Calculated properties

formula, symmetry, case, theory, remark, result
triclinic ordered Ba₁.₅Sr₀.₅WO₃F₄, "P1, #1", -, HSE06, -, calculated band gap E_g 5.3 eV
rhombohedral Ca₄Se₃ (calcium selenide), "R-3m, #166", -, LDA, -, DOS near E_F (about ±0.2 eV) 0.186 states/eV per atom
monoclinic ordered In₀.₇₅Al₀.₂₅P₀.₅Sb₀.₅, "Pm, #6", -, r2SCAN, -, mean distance d_avg of the 4 nearest atoms from the Al site 2.560 angstrom
trigonal BaRhSO₆, "P312, #149", -, r2SCAN, doubtful, formation energy from the elements -1.5 eV atom⁻¹
orthorhombic ordered Zn₀.₇₅Hg₀.₂₅Se, "Fmm2, #42", Amm2 order, PBEsol+D3(BJ), doubtful: it includes the strain energy of another functional's geometry, formation energy from the elements -0.4 eV atom⁻¹
tetragonal Hf₂RhAu₃ intermetallic, "P4mm, #99", -, PBEsol, -, reflectivity at 589 nm 43.42 %; refractive index n (λ = 589 nm) 3.768; k (589 nm) 1.976; k (193 nm) 2.338
Ga4Al3As7, P1, -, SevenNet-0+D3(BJ) (machine-learned potential), -, "polycrystalline shear modulus in the Voigt-Reuss-Hill approximation 29.81 GPa; Hill Young's modulus E_H 78.09 GPa; E − E(C2 order, 62% unlike pairs) 0.932 meV per atom; VRH Poisson's ratio 0.310; Vickers hardness (empirical model) 4.501 GPa; longitudinal wave velocity of the polycrystalline aggregate 4.854 km/s"
Pb2Se3, C2/c, on the lattice of Pb2Te3, PBEsol, doubtful, directionally averaged hole effective mass (harmonic mean) 0.420 m0
monoclinic Sc₆TeSSe, "Cm, #8", -, WC, -, calculated band gap E_g 0.0 eV
double perovskite Ba₂CdWO₆, -, -, SevenNet-l3i5 (machine-learned potential), -, polycrystalline shear modulus in the Voigt-Reuss-Hill approximation 47.97 GPa; Hill Young's modulus E_H 126.6 GPa; elastic constant C11 186.4 GPa; elastic constant C12 81.87 GPa; elastic constant C44 45.30 GPa; VRH Poisson's ratio 0.319
tetragonal La₂Zn₅Al₃ intermetallic, "P-4m2, #115", -, r2SCAN+SOC, -, volume per atom 20 A^3/atom
orthorhombic TiPd₃ intermetallic, "Pmmn, #59", -, r2SCAN, doubtful: two programs disagree under PBEsol, k (589 nm) 3.487
orthorhombic Pb₂Hg₃S₄Se, "Imm2, #44", -, HSE06, -, calculated band gap E_g 1.3 eV
orthorhombic NbIr₂Co intermetallic, "Cmcm, #63", -, PET-OMat-S (machine-learned potential), -, lowest optical phonon frequency at Γ (imaginary shown as negative) 80.72 cm-1
monoclinic HfSn₃O₈ (hafnium tin oxide), "P2, #3", -, PBE0@PBE, -, "calculated direct gap E_g,dir 4.876 eV"
rhombohedral Sn₈Si₇C, "R3m, #160", -, MACE-MPA-0 (machine-learned potential), -, lowest optical phonon frequency at Γ (imaginary shown as negative) 23.15 cm-1